DFT results

compound  space group  functional  average distance from the Se site to its 6 nearest neighbors [Å]
In2SnGeSe4  P2/m  DFT-PBEsol  2.895
monoclinic HgSn2ZnSe4  C2/m  DFT-PBEsol  2.861